Computed values

PBEsol run on IrLa₂, thin (10-10)-oriented layer, thickness ≈ 11 Å finished: density of states within about 0.2 eV of the Fermi level = 0.979 states/eV per atom